First-principles data

Within DFT-PBEsol, Ce substituting for In in corundum-type In2O3 (R-3c) (25% Ce) (remark: doubtful: the moment doesn't fit the electron count, so bands are partly filled on this k-mesh) is found to have a net μ_spin per cell of 0.712 μ_B and a largest on-site spin moment of 0.636 μ_B. Within DFT (LDA), As substituting for O (7-fold site) in Cs2RbTaO8 (I-42m) (1 in 16) is found to have a net μ_spin per cell of 1 μ_B. C_N in γ-Ge3N4 (Fd-3m, No. 227) (6.25% C) was studied in DFT-r2SCAN, where its net μ_spin per cell equals 0.946 μ_B and its largest on-site spin moment equals 0.260 μ_B. Within DFT-r2SCAN, a vanadium dopant on a tin site (site 3 of 3) in Ge2N8SiSn3 (Pm, No. 6) (1 in 9) is found to have a net μ_spin per cell of 1 μ_B and a largest on-site spin moment of 0.748 μ_B. Bi_Se (site 1 of 4) in MoS2Se2W (P3m1, No. 156) (1 in 12) was studied in r2SCAN+rVV10 (remark: doubtful: the moment doesn't fit the electron count, so bands are partly filled on this k-mesh), where its net μ_spin per cell equals 0.528 μ_B and its largest on-site spin moment equals 0.116 μ_B. Within DFT-PBE, neutral Cr_Mo (site 2 of 2) in CrMo3N4 (P-6m2, No. 187) (32-atom cell) (remark: doubtful) is found to have a net μ_spin per cell of 0.218 μ_B and a largest on-site spin moment of 0.218 μ_B. Within PBEsol+U, N substituting for O (next to 3 Mg and 2 Zn) in MgZnO2 (P-6m2) (25% N) is found to have a net μ_spin per cell of 0.949 μ_B and a largest on-site spin moment of 0.519 μ_B. Within SCAN, neutral Vac_B in cristobalite-type BO4P (30-atom cell) is found to have a net μ_spin per cell of 3 μ_B and a largest on-site spin moment of 0.539 μ_B. Within DFT-PBEsol, Fe_Co (next to 6 Co, 6 Ge and 1 Si) in ordered CoSi0.25Ge0.75 (R3, No. 146) (under -1% of biaxial strain in the (0001) plane ({111} on the underlying cubic axes), 6.25% Fe) is found to have a net μ_spin per cell of 0.951 μ_B and a largest on-site spin moment of 0.571 μ_B. Within PBE+D3(BJ), neutral Vac_Cd in cubic perovskite CdCsF3 (Pm-3m, No. 221) (35-atom cell) is found to have a net μ_spin per cell of 2 μ_B and a largest on-site spin moment of 0.126 μ_B. Within DFT-PBEsol, Ce_Al (site 3 of 3) in ordered Ga0.5Al1.5O3 (R3, No. 146) (1 in 12) is found to have a net μ_spin per cell of 0.927 μ_B and a largest on-site spin moment of 0.880 μ_B. Ga_Si in ordered Ge0.5Si0.5O2 (P21, No. 4) (1 in 4) was studied in PBE+D3(BJ), where its net μ_spin per cell equals 1 μ_B and its largest on-site spin moment equals 0.126 μ_B. Pb_Ga in ordered In0.5Ga0.5Te (P-6m2, No. 187) (12.5% Pb) was studied in optB86b-vdW (remark: doubtful), where its net μ_spin per cell equals 0.366 μ_B and its largest on-site spin moment equals 0.047 μ_B. Within DFT-r2SCAN, W_Ta (site 2 of 2) in LiNaO6Ta2 (R3, No. 146) (1 in 8) (remark: doubtful) is found to have a net μ_spin per cell of 0.333 μ_B and a largest on-site spin moment of 0.213 μ_B. Ni_Ga in ordered Al0.25Ga0.75P (P-43m, No. 215) (1 in 12) was studied in DFT-PBE (remark: doubtful: the moment doesn't fit the electron count, so bands are partly filled on this k-mesh), where its net μ_spin per cell equals 1.889 μ_B and its largest on-site spin moment equals 0.845 μ_B. Within DFT-PBE, neutral F_i in body-centered tetragonal C (32-atom cell) (remark: doubtful: the moment doesn't fit the electron count, so bands are partly filled on this k-mesh) is found to have a net μ_spin per cell of 0.565 μ_B and a largest on-site spin moment of 0.088 μ_B. Within DFT (LDA), neutral Vac_Hg (site 2 of 3) in Cd3Hg3S2Se4 (P3m1, No. 156) (36-atom cell) (remark: doubtful) is found to have a net μ_spin per cell of 0.450 μ_B and a largest on-site spin moment of 0.090 μ_B. A neutral As vacancy in Sr2TlAsI2 (P-6m2) (under +0.75% of biaxial strain in the (0001) plane (on the ordered crystal's own axes), 24-atom cell) was studied in DFT-PBEsol (remark: doubtful), where its net μ_spin per cell equals 1.001 μ_B. Within revPBE, C_N in willemite-II N4Si3 (6.25% C) is found to have a net μ_spin per cell of 1 μ_B and a largest on-site spin moment of 0.509 μ_B. Neutral B_P in B6P (R-3m, No. 166) (28-atom cell) was studied in DFT-PBE (remark: doubtful: the moment doesn't fit the electron count, so bands are partly filled on this k-mesh), where its net μ_spin per cell equals 1.094 μ_B and its largest on-site spin moment equals 0.227 μ_B. Neutral Cr_Li (site 2 of 3) in CrLi4MoO8 (Amm2, No. 38) (28-atom cell) was studied in PBE+U, where its net μ_spin per cell equals 5 μ_B and its largest on-site spin moment equals 3.102 μ_B. Within PW91, neutral Vac_P (site 4 of 4) in Al3GaIn2P6 (Cm, No. 8) (36-atom cell) (remark: doubtful) is found to have a net μ_spin per cell of 0.440 μ_B and a largest on-site spin moment of 0.051 μ_B. Sb_Te (site 3 of 3) in Mg2SeTe3Zn2 (Pm, No. 6) (under +2% of biaxial strain in the (001) plane ({0001} on the underlying hexagonal axes), 1 in 12) was studied in DFT-PBEsol (remark: doubtful), where its net μ_spin per cell equals 0.232 μ_B and its largest on-site spin moment equals 0.048 μ_B. Within PBE+D3(BJ), P substituting for Se in Janus SnSSe (P3m1) (under +0.75% of biaxial strain in the (0001) plane, 16.7% P) (remark: doubtful) is found to have a net μ_spin per cell of 0.375 μ_B and a largest on-site spin moment of 0.084 μ_B. Within DFT-r2SCAN, N_O (next to 3 Sn and 1 Zn) in MgO10Sn4Zn (Amm2, No. 38) (10% N) is found to have a net μ_spin per cell of 0.999 μ_B. Within rev-vdW-DF2, neutral Vac_Cr in rhombohedral Cl3Cr (R-3, No. 148) (32-atom cell) is found to have a net μ_spin per cell of 18 μ_B and a largest on-site spin moment of 2.813 μ_B. Within PBE+D2, P_O in CaH2O2 (P-3m1, No. 164) (1 in 12) is found to have a net μ_spin per cell of 1 μ_B and a largest on-site spin moment of 0.077 μ_B. Within DFT-PBEsol, Cl_Se in Se2Si (Ibam, No. 72) (25% Cl) is found to have a net μ_spin per cell of 1 μ_B and a largest on-site spin moment of 0.225 μ_B. Within LDA+U, neutral Va_V (9-fold site) in beta-O5V2 (P21/m, No. 11) (28-atom cell) is found to have a net μ_spin per cell of 2.996 μ_B and a largest on-site spin moment of 1.034 μ_B. Al substituting for Si in β-Y2Si2O7 (C2/m) (25% Al) was studied in DFT-PBEsol, where its net μ_spin per cell equals 1 μ_B and its largest on-site spin moment equals 0.196 μ_B. I_S in O3-type CrNaS2 (R-3m, No. 166) (1 in 14) was studied in AM05, where its net μ_spin per cell equals 22 μ_B and its largest on-site spin moment equals 3.291 μ_B. F_O (site 1 of 6) in La3O6Y (Pm, No. 6) (16.7% F) was studied in DFT (LDA) (remark: doubtful: the moment doesn't fit the electron count, so bands are partly filled on this k-mesh), where its net μ_spin per cell equals 0.804 μ_B and its largest on-site spin moment equals 0.130 μ_B.